DFT results

Formula	Symmetry	Case	Theory	Remark	Result
PbCdSe2	P63mc	-1.5% uniaxial strain along [11-20]	GGA-PBEsol	-	cell volume per atom 29.3 Å^3/atom
Ru7Al3	C2/m	at 8 GPa	r²SCAN	-	calculated bandgap 0.00 eV
orthorhombic AgInPdPt	Pmmm, No. 47	-	vdW-DF-cx	-	N(E) within ~0.2 eV of EF 0.207 states/eV per atom
tetragonal Co₃FeNi₃	I4mm, No. 107	-	EAM (force field)	-	polycrystalline shear modulus in the Voigt-Reuss-Hill approximation 66.66 GPa; aggregate Young's modulus Y (VRH) 176.7 GPa; C11 290.0 GPa; C12 69.85 GPa; C13 147.8 GPa; C33 206.8 GPa
hexagonal NiPbY	P6₃/mmc, No. 194	-	SevenNet-0 (machine-learned potential)	-	enthalpy of formation -0.41 eV/atom
YPd2Zn	R-3m	-	HSE	doubtful: it includes the strain energy of another functional's geometry	enthalpy of formation -0.90 eV/atom
tetragonal AgAu₂Sb	P4/mmm, No. 123	-	PET-OMat-S (machine-learned potential)	-	C11 117.0 GPa; C12 68.10 GPa; C13 89.14 GPa; C33 116.6 GPa; C44 16.95 GPa
monoclinic CdInLiSe₃	Cm, No. 8	+1% biaxial strain in the (010) plane	HSE	-	cell volume per atom 27.5 Å^3/atom